| crystal | system | method | remark | result |
|---|---|---|---|---|
| amorphous InGaZnO4 of low density (5.24 g/cm³) | Zn atom (bonded to 4 O; 2.89 Å from the defect) at an O vacancy holding two H (charge 0; as two H on metals; the missing O was bonded to 2 Ga and 1 Zn; nearest metals Ga at 1.7 Å, Ga at 1.9 Å, Zn at 3.4 Å, In at 3.9 Å and Ga at 4.1 Å) | LAK on r2SCAN geometries | such values missed their lab check; a learned potential made the glass | C_Q(⁶⁷Zn) -19.3 MHz |
| c-boron nitride | point defect B_i, q = 0, S = 1/2, approximately C_2v symmetry | r2SCAN on HSE06 geometries | - | net spin magnetization summed over all B sites 0.41 electrons; net spin magnetization summed over all N sites 0.59 electrons |
| gas-phase dissociative electron attachment e⁻ + Sb(OMe)2 → Sb(OMe)⁻ + OCH3 | - | ωB97M-V//ωB97X-D3(BJ) | not checked against measurements | thermochemical reaction threshold ΔE(0 K) 1.64 eV |
| reaction Ru(chd)(CO)3* → Ru(cyclo[CH2CHCHCHCHCH])(CO)3* + H* on Ru(10-11) | chd: 1,3-cyclohexadiene | rev-vdW-DF2 | this method puts whole depositions too far uphill | energy of reaction with all species adsorbed separately -0.51 eV |
| gaseous GeH(NMe2)2 | name: bis(dimethylamido)hydridogermanium | ωB97X-D3(BJ) | - | net atomic charge of germanium in the Hirshfeld scheme 0.27 e; Hirshfeld charge of the monatomic H ligand on the Ge center -0.07 e; lowest net charge (Hirshfeld) on an individual dimethylamide ligand -0.11 e; maximum Hirshfeld charge among the dimethylamido ligands -0.09 e; Hirshfeld atomic spin population of germanium 0.57; unpaired spin population on the terminal H of the central Ge from Hirshfeld analysis 0.08 |
| layered hexagonal Al0.67Sc0.33N doped with 16.7 cat% Ga, held flat | Al24Sc16Ga8N48 SQS supercell, one configuration, coherent with wurtzite (0001) at -2% biaxial strain | r2SCAN+rVV10 | - | average QTAIM atomic charge of Al 2.51 e; average QTAIM atomic charge of Sc 1.85 e; average QTAIM atomic charge of Ga 1.68 e; average QTAIM atomic charge of N -2.15 e |
| Si(100)-(2×1), with one H on each dimer atom | reaction AcOH → OAc* + H* (by O-H scission, opening one of the surface's Si-Si bonds; AcOH = acetic acid), 1.18 nm² cell | optB88-vdW//r2SCAN+rVV10 | r2SCAN+rVV10 missed its lab check on barriers | surface reaction barrier starting from the adsorbed state 1.45 eV; ETS relative to the separated reactants 1.03 eV |
| corundum (alumina) | point defect P_Al, charge state +2, free-carrier scattering neglected, defect concentration 1 × 10²⁰ cm⁻³, directionally averaged | HSE06 (partly with r2SCAN force constants) + T-matrix and Boltzmann transport | the same calculation in r2SCAN missed its lab check on dopants that give free carriers; the defect's scattering is probably a little low | κL (300 K, defect IFC perturbation only) 33.4 W/(m K) |
| loss of one H atom from adsorbed HCOO to the Mo(321) surface, leaving CO2* and H* | - | harmonic transition-state theory on r2SCAN+rVV10//rev-vdW-DF2 | the same calculation in rev-vdW-DF2 missed its lab check on barriers | log10 of the forward rate coefficient in s⁻¹ at 200 °C 6.5; log10 of the forward rate coefficient in s⁻¹ at 300 °C 7.6; log10 of the forward rate coefficient in s⁻¹ at 400 °C 8.3; log10 of the reverse rate constant in s⁻¹ at 300 °C, per site at unit coverages 2.1 |
| reaction AsHBr2(g) + e⁻ → AsBr2⁻(g) + H(g) | - | CCSD(T)//ωB97X-D3(BJ) | not checked against measurements; a ground state's spin is unsure | thermochemical reaction threshold ΔE(0 K) 0.81 eV |
| Pca2₁ ZrO2 with 12.5% Tm on cation sites, compensated by vacancies on 3.12% of O sites | cell and ions relaxed to zero stress, single Zr28Tm4O62 SQS cell, single-domain state, 1 along the long axis, 3 along P measured from the fluorite phase | r2SCAN+rVV10 | not checked against measurements; functionals disagree widely | d33 -0.8 pm/V; effective thin-film piezoelectric constant d33,f, clamped in plane, along c -1.26 pm/V |
| low-cristobalite SiO2 (101) facet terminated by single silanols at 4.9/nm² | O atom (in C2H6GaO3; bonded to 2 O) of the adsorbed product of the step O-GaMe2* + O3 → O-GaMe(CH2-OOOH)* (earlier: GaMe3 binds at O-H and loses Me as CH4), areal coverage of 0.61 per square nanometer | r2SCAN+rVV10 | the product may have lower forms | shortest O–O bond length 1.42 Å; largest bonded O–O distance 1.46 Å; height h above the top non-H atom of the adsorbate-free slab 2.2 Å |